{"compound": "gaseous Si(OMe)3(Me-amd)", "system": "name: (N,N'-dimethylacetamidinato)trimethoxysilane", "method": "G0W0@ωB97X-D3(BJ)//ωB97X-D3(BJ)", "remark": "not checked against measurements", "binding energy of occupied level 24 (counted from the highest, with levels of like energy grouped) [eV]": 21.4, "binding energy of occupied level 25 (counted from the highest, with levels of like energy grouped) [eV]": 22.0, "binding energy of occupied level 26 (counted from the highest, with levels of like energy grouped) [eV]": 22.4, "binding energy of occupied level 27 (counted from the highest, with levels of like energy grouped) [eV]": 23.0, "binding energy of occupied level 28 (counted from the highest, with levels of like energy grouped) [eV]": 23.8, "binding energy of occupied level 29 (counted from the highest, with levels of like energy grouped) [eV]": 26.8}